AuInO2 (R-3m) was studied in r2SCAN+SOC (remark: The undoped crystal's own electrons and holes change the coefficient by 10 μV/K or more up to 10¹⁸ per cm³ at 300 K, up to 10²⁰ at 600 K and up to 10²⁰ at 900 K, and the second set's often at heavier doping and lower temperature too. Those values hang on the gap, and on giving electrons and holes the same relaxation time. r2SCAN usually makes a gap too narrow. HSE06 gives these bands a gap of 0.95 eV), where its intrinsic thermopower at 300 K with a scattering rate proportional to the density of states equals -338 μV/K, its intrinsic thermopower at 600 K with a scattering rate proportional to the density of states equals -195 μV/K and its intrinsic thermopower at 900 K with a scattering rate proportional to the density of states equals -150 μV/K.

CuAu-ordered copper aluminum sulfide was studied in r2SCAN, where its single-axis rms displacement u<sub>rms</sub> (Cu, 0 K) equals 0.053 angstrom, its single-axis rms displacement u<sub>rms</sub> (Al, 0 K) equals 0.051 angstrom and its single-axis rms displacement u<sub>rms</sub> (S, 0 K) equals 0.049 angstrom.